Calculated properties

InSiTe3(0001) on a Bi2Se3(0001) substrate | r2SCAN+rVV10 | work of separation per unit area: 0.290 J/m² | shortest interfacial contact distance: 3.82 Å | interface dipole potential step ΔV: -0.106 eV
I41/amd TaBO4(110) on P212121 BaGeO3(001) | r2SCAN+rVV10 with HSE06 band edges | valence-band offset (TaBO4 minus BaGeO3): -1.26 eV | conduction-band offset (TaBO4 minus BaGeO3): -1.47 eV
BaZrO3/Ba0.5Ca0.5Zr0.25Hf0.75O3 interface, pseudomorphic on BaZrO3(001) | a dielectric-dependent hybrid with spin–orbit coupling (remark: this method failed a lab check: barrier for electrons) | conduction-band offset (Ba0.5Ca0.5Zr0.25Hf0.75O3 minus BaZrO3): 0.508 eV
F-43m BeSe(110) on P63mc AlN(11-20) | r2SCAN+rVV10 with HSE06 band edges | valence-band offset (BeSe minus AlN): 1.86 eV | conduction-band offset (BeSe minus AlN): -0.449 eV
CoAl on InGaP2(110) | r²SCAN | interface energy E_int: 1.32 J/m²
Pm-3m NdB6(111) on Fddd Ag2SeO4(001) | r2SCAN+rVV10 | shortest interfacial contact distance: 2.41 Å | interface dipole potential step ΔV: -1.34 eV
InP(110) on an InBr(010) substrate | r2SCAN+rVV10 with HSE06 band edges | valence-band offset (InP minus InBr): -0.433 eV | conduction-band offset (InP minus InBr): -0.357 eV
Co2FeGa(110) on a ZnSiAs2(110) substrate | r2SCAN+rVV10 | shortest interfacial contact distance: 2.32 Å | interface dipole potential step ΔV: 0.358 eV
BaMg2As2(0001) on a WSe2(0001) substrate | r2SCAN+rVV10 with HSE06 band edges | valence-band offset (BaMg2As2 minus WSe2): 0.940 eV | conduction-band offset (BaMg2As2 minus WSe2): 1.10 eV
CsICl2(0001) on a MoSe2(0001) substrate | r2SCAN+rVV10 with HSE06 band edges | valence-band offset (CsICl2 minus MoSe2): -0.931 eV | conduction-band offset (CsICl2 minus MoSe2): 0.873 eV
NaF(100) on a Si(111) substrate, coincidence cell 3 | r2SCAN+rVV10 | shortest interfacial contact distance: 1.74 Å
AlB2-type YSi2(10-11) on an AgTcO4(001) substrate | r2SCAN+rVV10 | shortest interfacial contact distance: 1.65 Å | interface dipole potential step ΔV: -1.51 eV
InOBr on MoO3 | HSE06 with r2SCAN's spin-orbit shift | calculated band gap Eg of MoO3: 3.04 eV | calculated band gap Eg of InOBr: 3.65 eV
NiGe on CdZnTe2(110) | r²SCAN | interface energy E_int: 1.11 J/m²
4H SiC(11-20) on a GeAsSe(001) substrate | r2SCAN+rVV10 with HSE06 band edges | valence-band offset (SiC minus GeAsSe): 0.187 eV | conduction-band offset (SiC minus GeAsSe): 1.05 eV
a-HfSiO4 with a Ta3W metal gate | r²SCAN (remark: a learned potential made the glass) | work function of the separated electrode: 3.90 eV | work of separation with slabs frozen at the interface geometry: 2.20 J/m²